Computed values

## Cr at the Σ11 (113)[1-10] symmetric tilt grain boundary of fcc Rh, solute swapped for a Rh atom 2.3 Å from the plane of the boundary, one per 0.84 nm² of boundary area
r2SCAN results
remark: this method missed its lab check
segregation energy from substitutional solution in bulk rhodium (negative when the solute is bound): 0.04 eV

## Ni at the Rh(111)/TiN(111) coincidence interface with N-terminated TiN, Rh replaced by a solute atom 1.0 Å from the interface, coverage one solute per 1.00 nm², 16 and 13 surface cells matched, relative rotation 13.9°, TiN strained -0.4% and -0.4%
r2SCAN results
remark: not checked against measurements; an idealized interface, with no sites tried inside the TiN
segregation energy from substitutional solution in bulk rhodium (negative when the solute is bound): -0.23 eV